Computed values

According to r²SCAN+rVV10//rev-vdW-DF2, the sublimation Cu2(C9H18N2)2(OtBu)2(s) → Cu2(C9H18N2)2(OtBu)2(g) (C9H18N2 has SMILES CC(C)N1[C-]=[N+](C(C)C)CC1) (molecular crystal, space group P21/c, 2 formula units per primitive cell) (remark: the same calculation in rev-vdW-DF2 missed its lab check on differences between like compounds) has a static sublimation energy (no vibrations) of 187.8 kJ/mol and a sublimation enthalpy at 298 K (estimated as the static energy minus 2RT) of 182.9 kJ/mol.
At the HSE06-D3(BJ)//r²SCAN+rVV10 level, the reaction O-[C5H13O2Si]* + HfCl4 → O-HfCl3* + [C5H13O2Si]Cl* at a full inhibitor layer of trimethoxy(propyl)silane (bound by Si(nPr)(OMe)3 + H* → SiC5H13O2* + CH4O; 2.0 per nm²) on OH-terminated amorphous TiO2 (4.1 OH nm⁻²) (slab cell with a surface area of 1.46 nm²) (remark: not checked against measurements; one patch of a glass that a learned potential made; the top may be a constrained point on the way into the layer) shows a transition-state energy (relative to the separated reactants) of -0.67 eV.
According to r²SCAN-D4//ωB97X-D3(BJ), gaseous TiMe⁺ (triplet, cation of: methyltitanium) (remark: the singlet is spin-contaminated, so the true gap is probably about twice this) has an electronic energy of the singlet relative to the triplet of 0.50 eV.
At the r²SCAN+rVV10 level, the reaction H* + H* → H2(g) (recombinative desorption) at facing atoms of two dimer rows (Si-H and Ge-H) on Si(001)-2x1:H (lateral cell area of 2.36 nm²) shows a H-H distance at the transition state (a bond that the reaction forms) of 0.97 Å, a Si-H distance at the transition state (a bond that the reaction breaks) of 1.97 Å, a Ge-H distance at the transition state (a bond that the reaction breaks) of 2.05 Å and a lower bound on the transition state's imaginary frequency of 265 cm-1.
At the ωB97M-V//r²SCAN+rVV10 level, trimethyl(pyrrolidino)silane adsorbed on amorphous SiO2 with 4.1 OH per nm² (molecular adsorbate, areal density 0.69 nm⁻²) (remark: the same calculation in r2SCAN+rVV10 missed its lab check; one small patch, and a learned potential made the glass; the surface is metastable, as it has a lower form; at best metastable, as a reacted form is lower in r2SCAN+rVV10) shows an adsorption energy (negative if bound) of -1.12 eV.
At the PBE0-D3(BJ)//ωB97X-D3(BJ) level, the electron-induced dipolar dissociation of gaseous C2F3 into F⁻ and CF2C⁺ (parent molecule: trifluorovinyl radical) (remark: not checked against measurements) shows a thermochemical threshold energy at 0 K of 12.21 eV.
At the HSE06 ΔSCF on r²SCAN+rVV10 geometries level, a Cl atom (bonded to Mo, and to Hf of the surface; Cl-Mo 2.77 Å, Cl-surface Hf 2.56 Å) of intact adsorbed MoOCl4 on hydroxylated monoclinic HfO2(-111), with 2.3 terminal OH and 2.3 bridging OH per nm² (coverage 0.76 per nm²) (remark: not checked against measurements; partly dissociated, with a bond stretched by over 18%; a bond of the surface opens) shows a core-level Cl 2p3/2 binding-energy shift (relative to Cl bonded to Mo in gaseous MoOCl4) of -2.40 eV.
At the rev-vdW-DF2 level, RhCl(CO)2* dissociation to Rh(CO)2* + Cl* on NH/Rh(111) with 4.0 NH species/nm² (lateral cell area: 1.01 nm²) (remark: this method missed its lab check on clean surfaces' barriers) shows an activation barrier from the adsorbed reactant of 0.57 eV, an energy of the transition state relative to the gas-phase reactant of -2.88 eV and an energy of the transition state less that on the clean surface, both relative to the gas of 0.47 eV.
At the transition-state theory on HSE06-D3(BJ)//r²SCAN+rVV10 level, acetic acid adsorbed on β-Si3N4(0001) with 6.0 OH and 6.0 NH per nm² (1.50 nm² cell, gas at 10 Pa) (remark: not checked against measurements; the slab has a lower form) shows a log10 of the equilibrium fractional coverage by the intact molecule, ignoring reactions (250 °C) of -5.6.
According to optB88-vdW//rev-vdW-DF2, decomposition of adsorbed Al(CH3)3 to adsorbed Al(CH3)2 and adsorbed CH3 on the Mo(321) surface (remark: this method puts whole depositions too far uphill) has a reaction energy (each species adsorbed separately) of -0.70 eV.
At the r²SCAN + SOC + Boltzmann transport with a constant mean free path level, TaNiB2 (space group #62) (relaxed using the r2SCAN functional, b the shortest axis and c the longest) (remark: the same calculation in r2SCAN missed its lab check; a component's sign depends on the scattering that is assumed; so anisotropic that a polycrystal's value can lie far from the mean) shows an ordinary weak-field Hall coefficient at 295 K (negative if electron-like) (field along a) of 2.00 ×10⁻¹⁰ m³/C, an ordinary weak-field Hall coefficient at 295 K (negative if electron-like) (field along b) of 9.22 ×10⁻¹⁰ m³/C, an ordinary weak-field Hall coefficient at 295 K (negative if electron-like) (field along c) of 0.040 ×10⁻¹⁰ m³/C and an ordinary weak-field Hall coefficient at 295 K (negative if electron-like) (averaged over directions) of 3.75 ×10⁻¹⁰ m³/C.
At the HSE06 level, a Co substitutional on Si in 4H-silicon carbide (space group #186) (4H polytype, charge -2, spin 3/2, on the hexagonal site of Si, about C3v symmetry, nucleus: C with 3 Si at 1.82 Å and 1 Co at 2.03 Å, 2.03 Å from the atom with the most spin) shows an isotropic ¹³C hyperfine coupling a of 0.61 MHz, an axial ¹³C hyperfine coupling b (A∥ = a + 2b) of 1.68 MHz, a net spin on the atom (in its Voronoi cell) of 0.038 electrons and a net p spin on the atom (in its PAW sphere) of 0.006 electrons.
At the r²SCAN+rVV10 level, the reaction Si-O + H2O → Si-OH + H-O of one molecule with one Si-O bond in a-SiO2 with OH:Si = 1:6 (Si36O75H6 cell) (for one 1.62 Å Si–O bond selected for low product energy, attacked Si coordinated by 4 O, leaving O by 2 Si, Si–O–Si angle 152°) (remark: not checked against measurements; the glass is a bond-switching model) shows an energy of the molecule beside the bond before it reacts (relative to the free gas and the empty glass) of -0.80 eV.
At the LDA level, P21/c-phase HfO2 with 6.25% of cation sites La, 6.25% of cation sites Al and 3.12% of O sites vacant to compensate charge (zero stress, one Hf28La2Al2O62 special quasirandom structure (SQS)) (remark: linear only in small fields) shows a mean static permittivity (at fixed strain) of 19.3, a lowest principal static permittivity (at fixed strain) of 16.5, a middle principal static permittivity (at fixed strain) of 19.8 and a highest principal static permittivity (at fixed strain) of 21.7.
According to RPBE on r²SCAN geometries, vacancy-assisted W migration in osmium (space group #194) (substituting for Os, as a complex with a vacant Os site) (remark: not checked against measurements) has a migration barrier (within the (001) plane) of 3.01 eV, a upper bound on the migration barrier (in all three dimensions) of 3.14 eV, a top of the highest hop in which the guest moves (above the lowest guest-vacancy pair) of 2.31 eV and a solute-vacancy binding energy (positive if they attract) of 0.01 eV.
According to r²SCAN, Co migration by the vacancy mechanism in MoN (space group Pnma) (on Mo's site, paired with a vacancy of Mo, axes b < c < a) has a Bader charge of Co (in the lowest state) of 0.99 e, a magnetic moment of Co (in the lowest state) of 2.07 μB, a relaxation volume (in the lowest state) of -6.8 Å³, a shortest Co-N distance (in the lowest state) of 2.13 Å and a shortest Co-Mo distance (in the lowest state) of 2.67 Å.
According to r²SCAN, a single N-for-O substitution in an amorphous oxide with cation composition In:Ga:Zn = 1:1:2 (charge +1, as N bonded to an O, with O bonded to Zn at 1.97 Å, Zn at 2.02 Å, and N bonded to Zn at 2.05 Å, In at 2.18 Å, In at 2.29 Å) (remark: a learned potential made the glass) has a O-N bond length of 1.528 Å, a highest harmonic wavenumber of the defect's atoms, with the host held of 718 cm-1, a Bader charge of that O of -0.88 e and a Bader charge of that N of -0.83 e.
According to PBEsol on rescaled r²SCAN geometries, a suspended (110)-oriented film, 0.68 nm in thickness, of molybdenum disilicide (space group #139) (thickness: 3 atomic layers, top-side adsorbate: ordered Cl at 5.6 atoms/nm², temperature: 300 K, transport direction: [1-10]) (remark: not checked against measurements) has a ballistic conductance per width (Fermi level shifted by -0.2 eV) of 2.93 G₀/nm, a ballistic conductance per width (Fermi level shifted by -0.1 eV) of 4.46 G₀/nm, a ballistic conductance per width (Fermi level shifted by +0.1 eV) of 4.94 G₀/nm and a ballistic conductance per width (Fermi level shifted by +0.2 eV) of 4.86 G₀/nm.
At the HSE06 on r²SCAN geometries level, an O atom (neighbours Ga at 1.82 Å (which has 4 O), In at 2.12 Å (6 O), Zn at 2.14 Å (5 O); 3.02 Å from the defect) at an O vacancy holding one H (charge +1; as H on metal; the missing O was bonded to 2 In and 1 Ga; nearest metals In at 2.1 Å, In at 2.1 Å, Ga at 2.8 Å, Zn at 3.7 Å and Ga at 3.9 Å) in amorphous mixed oxide of indium, gallium and zinc in the atomic proportions 2:1:1 (remark: such values missed their lab check; a learned potential made the glass; includes a lasting rearrangement of the glass) shows a quadrupole coupling C_Q of ¹⁷O of -4.78 MHz and a field-gradient asymmetry η of 0.51.
At the r²SCAN ΔSCF level, an O atom (neighbours Ga at 1.86 Å (which has 4 O), Zn at 2.00 Å (3 O), Zn at 2.06 Å (4 O), In at 2.32 Å (6 O)) in reduced-density amorphous InGaZnO4 (ρ = 4.75 g cm⁻³) (pristine structure from quench run 8) (remark: not checked against measurements; a learned potential made the glass) shows a core-level O 1s binding-energy shift (relative to its element's mean in the defect-free film) of -0.14 eV.
At the transition-state theory on RPBE//r²SCAN+rVV10 level, the etch step (*Si)(*SiH)2SiH + HBr(g) → (*Si)(*SiH)2SiBr + H2(g) (HBr replacing H) on H-Si(110) surface with each top Si atom singly terminated (1.25 nm² slab model) (remark: r2SCAN+rVV10 missed its lab check on barriers) shows a log10 of the rate of crossing the barrier in s⁻¹ (from the gas at 1 Torr, per free site, 25 °C) of -20.4, a log10 of the rate of crossing the barrier in s⁻¹ (from the gas at 1 Torr, per free site, 250 °C) of -10.2 and a log10 of the rate of crossing the barrier in s⁻¹ (from the gas at 1 Torr, per free site, 600 °C) of -4.7.
At the r²SCAN + T-matrix and Boltzmann transport level, Cd on Mg's site in MgO (space group Fm-3m) (neutral, 1e20 defects/cm³) (remark: this method missed its lab check) shows a mean phonon-defect scattering rate from the force-constant change alone (2 THz) of 0.11 ns⁻¹, a mean phonon-defect scattering rate from the force-constant change alone (3 THz) of 0.57 ns⁻¹, a mean phonon-defect scattering rate from the force-constant change alone (4 THz) of 1.9 ns⁻¹, a mean phonon-defect scattering rate from the force-constant change alone (6 THz) of 11 ns⁻¹, a mean phonon-defect scattering rate from the force-constant change alone (8 THz) of 48 ns⁻¹ and a mean phonon-defect scattering rate from the force-constant change alone (12 THz) of 120 ns⁻¹.
At the one-shot HSE06 on r²SCAN+rVV10 orbitals and geometries level, a free-standing (100) film of 8 cation layers cut from body-centred tetragonal (P42/mnm) AlN (indexed on a 5.3 × 5.3 × 3.1 Å cell, bare) (remark: not checked against measurements; the k-mesh can miss a band edge) shows an ionisation energy (mean of both faces) of 6.43 eV, an electron affinity (mean of both faces) of 1.95 eV and a computed band gap (counting any surface states) of 4.47 eV.
At the r²SCAN+rVV10 level, La-doped wurtzite Al0.67Sc0.33N with La on 8.33% of cation sites ((0001) growth plane, 0% biaxial strain, one quasi-random Al28Sc16La4N48 simulation cell, free of domain walls) shows a clamped-ion piezoelectric constant e33 of -0.56 C/m², an internal-strain part of the piezoelectric constant e33 of 2.96 C/m² and a clamped-ion elastic constant C33 of 348 GPa.
At the optB88-vdW//rev-vdW-DF2 level, the reaction SiN(C(CH3)(NCH3))(CH3)* → Me-amd* + Si* on Ru(10-11) (Me-amd: N,N'-dimethylacetamidinate) (remark: not checked against measurements) shows a reaction energy (each species adsorbed separately) of -0.38 eV.
At the PBE0-D3(BJ) level, the gas-phase reaction ZnH(OMe) → Zn + MeOH shows a magnitude of the transition state's imaginary frequency of 1087 cm-1, a Zn-H distance in the transition state (breaking bond) of 1.612 Å, a Zn-O distance in the transition state (breaking bond) of 1.928 Å and a O-H distance in the transition state (forming bond) of 1.666 Å.
According to r²SCAN+rVV10 in VASP, TiI4 on clean W(110) (molecular adsorbate, areal density 0.88 nm⁻²) (remark: this method missed its lab check; partly dissociated, with a bond stretched by over 18%; at best metastable, as a reacted form is lower in r2SCAN+rVV10) has an adsorption energy (negative if bound) of -5.99 eV.
According to DD-PBE0, an O vacancy holding one H in amorphous Ga-Zn oxide (Ga:Zn = 2:1) (mean over sites, Fermi level at the conduction band minimum, against ½O2 and ½H2) (remark: a learned potential made the glass; not checked against measurements; some of its traps are shallow in r2SCAN, and may ionise in a larger cell) has a formation energy (charge -1) of 3.92 eV.
At the r²SCAN+rVV10 level, the etch step CH3F(g) → CH3 (on 1 N) + F (on 1 Ga) (CH3F breaking its C-F bond) on GaN(10-10) (clean surface) (0.99 nm² slab model) (remark: not checked against measurements) shows an adsorption energy before reaction (negative if bound) of -0.68 eV and a reaction energy (from the separated reactants to the product) of -2.94 eV.
According to RPBE//rev-vdW-DF2, CCH2CH2CCCH2CHC(a) → CCH2CH2C(a) + CCH2CHC(a) on oxygen-precovered iridium (211) at 3.7 O nm⁻² (lateral cell area: 1.09 nm²) has a reverse activation barrier from the separately adsorbed products of 1.13 eV and an energy of the transition state less that on the clean surface, both relative to the gas of 1.17 eV.
According to ωB97M-V//ωB97X-D3(BJ), the gas-phase abstraction Ru(chd)(CO)3 + Cl → Ru(cyclo[CH2CHCHCHCHCH])(CO)3 + HCl (chd: 1,3-cyclohexadiene) (remark: this method missed its lab check on transition metals' reaction enthalpies) has a reaction enthalpy at 298 K of -66.2 kJ/mol, a Gibbs energy of reaction at 100 °C and 1 bar of -82.3 kJ/mol, a Gibbs energy of reaction at 200 °C and 1 bar of -86.7 kJ/mol, a Gibbs energy of reaction at 300 °C and 1 bar of -91.1 kJ/mol and a Gibbs energy of reaction at 400 °C and 1 bar of -95.5 kJ/mol.
According to r²SCAN, a Zn atom (neighbours O at 1.94, 1.94, 1.99 and 2.14 Å; nearest metal Ga at 2.80 Å; 3.04 Å from the defect) at an O vacancy holding one H (charge 0; as H on metal; the missing O was bonded to 1 Ga and 2 Zn; nearest metals Ga at 1.8 Å, Zn at 1.9 Å, Zn at 2.1 Å, Zn at 3.0 Å and Ga at 3.4 Å) in amorphous GaZnO_x (Ga/Zn = 1/2) (remark: not checked against measurements; a learned potential made the glass; the isotropic part lacks core polarization; this form is never the stable one in HSE06) has an isotropic ⁶⁷Zn hyperfine coupling of 9.6 MHz, a principal ⁶⁷Zn hyperfine value (smallest in size) of 8.6 MHz, a principal ⁶⁷Zn hyperfine value (middle in size) of 8.9 MHz and a principal ⁶⁷Zn hyperfine value (largest in size) of 11.3 MHz.